Simulation summary

1. hafnium zirconate (HfZrO4) [Pc], O-site vacancy (VO), on the O site with 2 Hf + 1 Zr neighbours at a mean 2.11 Å, net spin 0 μB at charge +2 and 1 μB at charge +1: HSE06 (remark: such energies were too low in their lab check) vertical emission energy if radiative (electron capture at charge +2) 0.69 eV, vertical photoionization energy (electron release from charge +1) 3.03 eV
2. monoclinic hafnium dioxide [P2_1/c], S incorporated on the O sublattice (SO), on the O site with 3 Hf neighbours at a mean 2.08 Å, net spin 1 μB at charge +5 and 0 μB at charge +4: HISS (remark: it has rearranged away from the named sites; one charge is never the lowest (negative U); the same atoms are lower as another defect; an unsure charge correction; such values missed their lab check) vertical emission energy if radiative (electron capture at charge +5) 4.30 eV
3. alpha-quartz SiO2 [P3221], Cu on Si's site, net spin 3 μB at charge 0 and 2 μB at charge -1: r2SCAN (remark: such energies were too low in their lab check) vertical emission energy if radiative (electron capture at charge 0) 4.07 eV, vertical photoionization energy (electron release from charge -1) 5.77 eV, vertical emission energy if radiative (hole capture at charge -1) 0.84 eV, vertical photoionization energy (hole release from charge 0) 2.54 eV
4. beta-trisilicon tetranitride [P6_3/m], Ti interstitial defect (Ti_i), net spin 3 μB at charge +1 and 2 μB at charge 0: r2SCAN (remark: one charge is never the lowest (negative U); such energies were too low in their lab check) vertical emission energy if radiative (electron capture at charge +1) 0.21 eV, vertical photoionization energy (electron release from charge 0) 1.34 eV, vertical emission energy if radiative (hole capture at charge 0) 3.65 eV, vertical photoionization energy (hole release from charge +1) 4.78 eV